perovskite BaZrO$_3$ with 1 substitutional Zn_Zr and 1 V_O in 8 formula units, lowest arrangement found, stress-free, space group Cm, pseudocubic axes a ≤ b ≤ c
functional: PBEsol on r2SCAN+rVV10 geometries
remark: not checked against measurements; its symmetry isn't settled
mean Born dynamical charge of barium in the a direction: 2.69 e
average Ba Born charge Z* parallel to b: 2.69 e
mean barium Born dynamical charge along c: 2.84 e
mean Born dynamical charge of zirconium in the a direction: 5.89 e
average Zr Born charge Z* parallel to b: 5.89 e
mean zirconium Born dynamical charge along c: 5.63 e